Formula	System	Method	Remark	Net Al growth per cycle (100 °C) [atoms/nm²]	Net Cu growth per cycle (100 °C) [atoms/nm²]
thermal ALD of CuAl2 on Al-terminated θ-CuAl2(001) from Cu(hfac)(cod), then AlH(CH3)2	doses: 10 Pa for 2 s then 100 Pa for 10 s, with 5 s purges, cod: 1,5-cyclooctadiene, hfac: hexafluoroacetylacetonate	a mean-field microkinetic model on optB88-vdW//rev-vdW-DF2 (worse than guessing on published processes)	this model missed its lab check; the precursor already loosens a ligand as it lands; the model has no sink for the precursor's carbon, so any that stays limits growth; some by-products' volatility is assumed; saturation is unsure, as dense layers rebuild the surface; no growth of CuAl2, with solid Al2O3 favoured; that may be false, as this functional puts deposition too far uphill; the co-reactant alone keeps depositing its own metal	0.00	0.00